Computed values

- β-trisilicon tetranitride, H interstitial: r²SCAN with HSE06 band edges (remark: a lower state may be missing) highest stable charge state 1 e, minimum stable charge q_min -1 e
- C2H5(ads) → CH3CH(ads) + H(ads) on the Rh(111) surface: rev-vdW-DF2 (remark: this method missed its lab check) forward activation barrier from the adsorbed reactant 0.30 eV
- gas-phase protolysis Ru(EtCp)(dmpd) + HCl → Ru(EtCp)Cl + Hdmpd, Hdmpd: 2,4-dimethyl-1,3-pentadiene, dmpd: 2,4-dimethylpentadienyl: ωB97X-D3(BJ) entropy of the singlet transition state for step 1 of 2 relative to the separated reactants at 298 K and 1 bar -151.3 J/(mol K), ΔZPE‡ relative to separated reactants (singlet path, step 1 of 2) 1.6 kJ mol⁻¹
- Ta2O5 glass, one He atom, passing through a ring of 6 Ta and 6 O at one periodic cell's bottleneck, centred 1.83 Å from the nearest atom of the undisturbed structure, closest contact 2.04 Å between He of the gas and O of the glass: transition-state theory on r²SCAN+rVV10 (remark: not checked against measurements; a learned potential made the glass; uncertain by an order of magnitude or more; a real film may be far more permeable) common logarithm of that cell's permeation coefficient in mol/(m s Pa) for a dilute gas at 25 °C -30.8, common logarithm of that cell's permeation coefficient in mol/(m s Pa) for a dilute gas at 200 °C -24.4, common logarithm of that cell's permeation coefficient in mol/(m s Pa) for a dilute gas at 400 °C -21.2
- H-terminated Si(111) surface, one H atop each top Si atom, after Br substitution of 0.9 H nm⁻², removal of one surface atom as SiBr(g), 1.15 nm² supercell: rev-vdW-DF2//r²SCAN+rVV10 (remark: not checked against measurements; an upper bound) E_removal (easiest site found, any ligands from the surface) 5.84 eV
- an isolated pair of neutral Ga and Kr atoms, lowest electronic state found, relative to the separate atoms: scalar-relativistic Hartree-Fock (remark: not checked against measurements) pair interaction energy at an interatomic distance of 0.25 Å 11299.6 eV, pair interaction energy at an interatomic distance of 0.3 Å 7331.6 eV, pair interaction energy at an interatomic distance of 0.35 Å 4880.0 eV, pair interaction energy at an interatomic distance of 0.4 Å 3413.9 eV, pair interaction energy at an interatomic distance of 0.45 Å 2448.5 eV, pair interaction energy at an interatomic distance of 0.5 Å 1783.1 eV
- the reaction CH2NH2* → CH2NH* + H* on Ni(111): RPBE//rev-vdW-DF2 forward activation barrier from the adsorbed reactant 1.26 eV
- ligand-exchange pathway from SnCl4 + SiH2Cl2 to SnHCl3 + SiHCl3 in the gas phase: CCSD(T)//ωB97X-D3(BJ) (remark: not checked against measurements) reaction enthalpy ΔH_r (298 K) -21.0 kJ mol⁻¹
- half-reaction [NiF2(H2O)4]⁺(aq) + e⁻ → [NiF2(H2O)4](aq): LC-ωPBE-D3(BJ)/SMD//B3LYP-D4 with no outer waters and a literature proton hydration energy (remark: the same calculation in ωB97M-V/SMD missed its lab check; the method's mean absolute error on like measurements is 0.44 V) standard-state reduction potential referenced to SHE 2.32 V
- the reaction Ir(cyclo[C(CHCH3)CHCHCHCH])(chd)* → Ir(chd)* + cyclo[C(CHCH3)CHCHCHCH]* on Ir(111), chd: 1,3-cyclohexadiene: RPBE//rev-vdW-DF2 (remark: this method puts whole depositions too far uphill) ΔE_rxn (species adsorbed separately) -1.16 eV
- bare (110) face of tungsten, bis(cyclopentadienyl)dimethylhafnium adsorbed on a full inhibitor layer of acetylacetone (enol) (bound by Hacac → C5H7O2* + ½ H2; 2.7 per nm²), surface cell area 1.48 nm²: r²SCAN+rVV10 (remark: not checked against measurements) energy of molecular adsorption, with negative values meaning bound -0.68 eV
- pristine TiN(100) against an amorphous SiO2 surface carrying 4.1 OH groups per nm², initial uptake of bis(cyclopentadienyl)ruthenium after the inhibitor bis(dimethylamino)dimethylsilane (100 Pa; a layer with a one-molecule gap in each cell wherever it stays), precursor pressure at the surface 10 Pa: transition-state theory on rev-vdW-DF2//r²SCAN+rVV10 (no better than guessing on published processes) (remark: this method missed its lab check on sticking probabilities; first steps on ideal surfaces, not a film's selectivity; one patch of a glass that a learned potential made; the limits are for a further step that takes 1 s or no time; the slab has a lower form; this approach missed its lab check on selectivity; uptake on SiO2 may be too high; uptake on TiN(100) is rough) lower limit of the base-10 logarithm of the rate of uptake on TiN(100) relative to that on SiO2 at 150 °C 12.9, lower limit of the base-10 logarithm of the rate of uptake on TiN(100) relative to that on SiO2 at 250 °C 10.6, upper limit of log10 of the uptake rate on TiN(100) over that on SiO2 at 150 °C 17.9, upper limit of log10 of the uptake rate on TiN(100) over that on SiO2 at 250 °C 14.7